{"formula": "Ge3As6S", "sg": "P4/mmm", "xc": "r²SCAN+rVV10", "heat of formation [eV/atom]": 0.14}